compound  symmetry  system  functional  remark  result
monoclinic zirconia  -  manganese-on-zirconium substitution, net spin 4 μB at charge -1 and 5 μB at charge -2  HISS  this method missed its lab check  trap level Et − Ev (1−/2−) 3.10 eV; trap depth Ec − Et (1−/2−) 3.04 eV
Ti on Si's site near the interface of pseudomorphic Si0.75Ge0.25 on Si(001)  -  2.1 Å into the Si0.75Ge0.25 from interface 1, at a site bonded to 4 Si  HSE06  one site in one model  vertical trap level above EV of Si0.75Ge0.25, charge state -1 → 0 0.59 eV; Franck-Condon shift in the final state of the -1 → 0 charge transition 0.03 eV; mass-weighted displacement ΔQ between charge states 0 and -1 0.7 amu^½ Å
amorphous 3:1:1 indium-gallium-zinc oxide  -  Ga atom (with a share of the trapped electrons; neighbours O at 1.84, 1.87 and 1.87 Å; nearest metal In at 2.60 Å; 3.5 Å from the defect) at an O vacancy holding one H (charge -1; as H on metal; the missing O was bonded to 4 In; nearest metals In at 2.2 Å, In at 2.3 Å, In at 2.5 Å, In at 2.6 Å and Ga at 3.5 Å)  r2SCAN ΔSCF  not checked against measurements; a learned potential made the glass; it may ionize in a larger cell; metals trap two of the electrons, and in HSE06 such forms are almost never as stable as charge +1; without the cell's charged background, about 0.2 eV higher per unit of positive charge  Ga 2p chemical shift in binding energy, referenced to the average of all Ga sites in the defect-free film -0.37 eV
the gas-phase reaction Hf(CH3O)(MeCp)2(CH3) + cyclo[NHSiH2NHSiH2] → Hf(NHSiH2NHSiH2(cyclo[C(CH3)CHCHCHCH]))(CH3O)(MeCp)(CH3)  -  second reactant: a molecular model of a silazane ring of two Si; surface modeled: silicon nitride  PW6B95-D3(BJ)//ωB97X-D3(BJ)  not checked against measurements; another of the model's groups binds in the highest saddle, which may lie too low; a structure keeps a stray imaginary mode; part of the path wasn't followed, so the barrier may be higher  activation enthalpy at 298 K relative to the separated reactants on the singlet surface 77.7 kJ/mol
bcc W Σ13 (431)[-111] symmetric tilt grain boundary containing Si  -  one solute atom per 1.02 nm²  r2SCAN  only its sign was checked against measurements  change in Griffith work of interfacial separation per solute atom (Rice-Wang, negative if embrittling), solute at the energetically preferred site on either fracture surface -1.05 eV; W_sep(segregated) − W_sep(clean), solute at the lowest-energy site on either fracture surface -0.16 J m⁻²
nickel (Ni)  Fm-3m  in tension along [100], other stresses relaxed  PBEsol  not checked against measurements; in PBEsol an instability sets in before the peak  engineering strain corresponding to the ideal tensile strength 37.5 %
titanium disilicide (TiSi2)  Fddd  self-supporting film (orientation (111), thickness 1.24 nm), with a the shortest axis and c the longest, 20 atomic layers, both faces Si-terminated and cut 0.28 Å above the next Si layer, with 4.4 H atoms/nm² adsorbed in an ordered layer on the top face, 300 K, current along [10-1]  PBEsol on rescaled r2SCAN geometries  not checked against measurements  ballistic electrical conductance per unit transverse length 5.52 G₀/nm; ballistic Landauer conductance per cross-sectional area G/A 0.346 ×10¹⁵ S/m²; ratio of ballistic conductance per cross-sectional area to that of the bulk 0.592; σ/σ_bulk (same constant τ) 0.311
amorphous In-Ga-Zn oxide (In:Ga:Zn = 1:1:2)  -  18 Ga atoms, defect-free, quenched sample 7  r2SCAN  not checked against measurements; a learned potential made the glass  σ of the initial-state Ga 1s CLS over atoms 0.22 eV; lowest Ga 1s binding energy relative to the mean over Ga atoms (initial state) -0.56 eV; maximum initial-state Ga 1s binding-energy shift relative to the mean over these atoms 0.36 eV
reaction SiH3N(CH3)2* → N(CH3)2* + SiH3* on Si-terminated IrSi(011) (axes b < a < c) precovered with 3.8 N(CH3)2 per nm²  -  1.57 nm² cell  RPBE//rev-vdW-DF2  the layer rearranges into a higher form than its reference, and a lower one may exist; only an estimate, as no saddle converged; the clean surface's value is doubtful  ΔETS relative to the clean surface (gas-phase reference for both) 2.04 eV
amorphous HfO2 with a surface OH density of 6.7 nm⁻²  -  band of the O-H stretch of OH bonded to two Hf (the lower in wavenumber of 2 such; one mode per cell) at the reacting site before the step O-H* + O-HfCl3* → (O)2HfCl2* + HCl (earlier: HfCl4 binds at O-H and loses Cl as HCl), 1.2 nm² cell  rev-vdW-DF2  such values missed their lab check in r2SCAN+rVV10; one small patch, and a learned potential made the glass  ω_harm 3626 cm-1
third intermediate in the aqueous cleavage of the Si-Si bond of SiH2F-SiH3 (a cluster model of silicon) by NH2O⁻  -  3 further explicit waters, etchant at 1 mol/L, associative path; at this point: with the bond broken and a new group on the center  B3LYP-D4/C-PCM  -  Si-Si bond distance (bond to the leaving group) 5.765 angstrom
amorphous SiO2 with 4.1 F atoms/nm²  -  Hf atom (bonded to 4 N, and to O of the surface) of intact adsorbed Hf(NEtMe)4, coverage 0.69 per nm²  r2SCAN+rVV10  one small patch, and a learned potential made the glass; the surface is metastable, as it has a lower form  smallest bonded Hf–N distance 2.01 angstrom; length of the longest hafnium–nitrogen bond 2.33 angstrom; adsorbate–surface Hf–O bond length 2.26 angstrom; Δz above the uppermost heavy atom of the adsorbate-free surface 1.7 angstrom
hydroxylated hexagonal La2O3(0001) (10.0 OH/nm²)  -  C atom (in C7H12NOZr; bonded to H, 2 C and Zr; one of 5 alike) of the adsorbed product of the step O-Zr(C5H5)(NMe2)2* + H2O → O-Zr(C5H5)(NMe2)(OH)* + HNMe2 (earlier: ZrCp(NMe2)3 binds at O-H and loses NMe2 as HNMe2), coverage 0.83 per nm²  PBEsol ΔSCF on r2SCAN+rVV10 geometries  not checked against measurements; one of several forms of this termination; the surface is metastable, as it has a lower form; the product may have lower forms; a little less sure, as it converged slowly  C 1s BE shift referenced to C bonded to H, 2 C and Zr in gas-phase ZrCp(NMe2)3 -1.72 eV
gaseous PFBr  -  name: bromofluorophosphorus  binary-encounter-Bethe (BEB) theory on Hartree-Fock orbitals with an ωB97M-V threshold  this method missed its lab check  total electron-impact ionization cross section at the peak 7.78 Å²
elementary step CH2N* → HCN* + H* at the Si/Ti-terminated (0001) surface of Ti5Si3  -  -  RPBE//rev-vdW-DF2  the program warned about an electronic state  activation energy from the adsorbed reactant 0.59 eV
amorphous 1:2:1 indium-gallium-zinc oxide  -  O atom (bonded to 1 In, 1 Ga and 1 Zn; 3.90 Å from the defect) at interstitial H (charge +1; as a hydroxyl; nearest metals Ga at 2.4 Å, Ga at 2.5 Å, In at 2.6 Å, Ga at 2.7 Å and In at 3.0 Å)  r2SCAN  such values missed their lab check; a learned potential made the glass  C_Q (e²qQ/h) of ¹⁷O 4.87 MHz; electric field gradient asymmetry parameter 0.20